r2SCAN meta-GGA run on BiSbSeTe2, neutral Te vacancy (site 3 of 4) in a sheet, 20-atom cell, from the pure elements finished: formation energy = 1.60 eV
HSE03 run on SnGe5N8 (space group Pm), neutral vacant Ge site (Va(Ge)) (site 1 of 5), 28 atoms per supercell finished: theoretical gap between filled and empty levels = 0.673 eV, net spin moment of the cell = 4 μB, largest spin moment on one atom = 0.675 μB
DFT (PBEsol) run on (001) platinum disulphide surface (space group Pnnm), 7.4 Å slab finished: electron affinity = 4.38 eV
DFT (PBEsol) run on (111) face-centered cubic nickel surface, 16.0 Å slab finished: mean distance to the nearest neighbour = 2.437 Å, distance between the film's outermost nuclei = 13.94 Å, shortest distance between two atoms = 2.426 Å
DFT (PBE) run on HfSn2Se6 (space group C2/m), neutral Hf-on-Sn antisite (Hf(Sn)), relative to the pure elements, supercell of 27 atoms (remark: doubtful: it includes the strain energy of another functional's geometry) finished: formation energy = -2.99 eV
DFT (PBEsol) run on (110) cubic aluminium nitride surface (space group F-43m), 4.7 Å slab finished: theoretical band gap = 1.55 eV; vs experiment: bulk AlN (zincblende, F-43m): band gap = 5.34 eV
MACE-MPA-0 (machine-learned potential) run on L12 Pd3Pt finished: elastic Debye temperature = 270.6 K
DFT (PBEsol) run on (11-20) EuGaAl2As surface (space group P3m1), 6.3 Å slab finished: work function = 3.89 eV
r2SCAN meta-GGA run on HfNb5N6 (space group C2/m) finished: density of states within about 0.4 eV of the Fermi level = 0.351 states/eV per atom
vdW-DF2 run on 3R-moly disulfide, nanosheet, 1 ML finished: formation energy = -0.92 eV/atom
DFT (PBEsol) run on (100) WTiO4 surface (space group Imm2), 6.0 Å slab finished: mean distance to the nearest neighbour = 1.827 Å, distance between the film's outermost nuclei = 5.271 Å, shortest distance between two atoms = 1.763 Å
r²SCAN+SOC run on D022 vanadium trialuminide, Si-for-Al substitution (Si(Al)) (site 1 of 2), on 1 of 27 sublattice sites finished: density of states within about 0.4 eV of the Fermi level = 0.214 states/eV per atom